First-principles data

| compound | symmetry | system | functional | remark | result | experiment |
|---|---|---|---|---|---|---|
| Co6 O11 Sr1 | P63/mmc | - | r2SCAN | the magnetic order is undecided | maximum local magnetic moment 2.62 Bohr magnetons; saturation magnetization 0.42 T; lowest energy among non-FM spin configurations, referenced to FM 2 meV per magnetic atom | - |
| Ir1 Ni2 V1(221) surface | P4/mmm | - | r2SCAN | - | surface energy γ 2.77 J m-2 | - |
| Co3Al2Si | P-3m1 | (11-20) surface | r2SCAN | - | E_vac − EF 4.81 eV | - |
| Pb1 Pt1 S1(100) surface | P213 | - | r2SCAN | - | surface energy γ 0.72 J m-2 | - |
| Mg5 Zn2 | Ibam | - | r2SCAN | - | V/N 19.7 A^3/atom | - |
| LaAsTe | Pnma | interstitial F | the study of a defect (r²SCAN, against HSE06's band edges) | - | mid-gap defect formation energy in the most favourable chemical-potential limit 1.96 eV; energy to form the interstitial from its elemental reservoir at a mid-gap Fermi level -2.73 eV | - |
| H1 Li2 Pd2 | P4/mmm | - | r²SCAN+rVV10 | - | incompressibility 84 GPa | - |
| epsilon-dititanium nitride | P42/mnm | - | r²SCAN+rVV10 | - | mass density 4.98 g/cm^3; energy relative to competing phases -52 meV per atom; cohesive energy (E_coh) 6.38 eV per atom; Fermi-level density of states 0.45 per eV per atom | density 4.91 g/cm³ (X-ray density) |
| Ce1 Si4 Th1 | I-4m2 | - | r2SCAN | - | V/N 20.4 A^3/atom | - |
| Au3 Y1 Zn2 | Pnma | - | r2SCAN | - | mass density 11.44 g/cm^3; energy relative to competing phases 43 meV per atom; cohesive energy (E_coh) 3.42 eV per atom; Fermi-level density of states 0.46 per eV per atom | - |
| TiNb4S8 | P63/mmc | - | r2SCAN | - | mass density 4.71 g/cm^3; energy relative to competing phases -20 meV per atom; cohesive energy (E_coh) 5.58 eV per atom; Fermi-level density of states 0.22 per eV per atom | - |
| aluminum nitride | - | neutral v_{N} defect | PBEsol | - | vacancy-induced change in total magnetic moment 1 Bohr magnetons | - |